r2SCAN predicts that the Ge–H complex (Ge_{Si}–H_{i}) in 4H-carborundum (4H polytype, charge +1, Cs symmetry, local vibrational mode: the highest of 2, mainly a stretch of C-H) has an isotope shift of the harmonic wavenumber (D in place of the defect's H) of -724.7 cm-1, a harmonic H/D wavenumber ratio (D in place of the defect's H) of 1.359 and an isotope shift of the harmonic wavenumber (¹³C in place of ¹²C at a C 1.11 Å from the defect's H) of -8.2 cm-1. HSE06 on r2SCAN geometries gives an O atom (bonded to 2 In and 2 Zn; 3.76 Å from the defect) at interstitial H (charge +1; as a hydroxyl; nearest metals Ga at 2.4 Å, Zn at 2.5 Å, Zn at 2.6 Å, Zn at 2.8 Å and Ga at 2.9 Å) in amorphous In-Ga-Zn oxide (In:Ga:Zn = 1:1:2) (remark: such values missed their lab check; a learned potential made the glass) a quadrupole coupling C_Q of ¹⁷O of -1.96 MHz.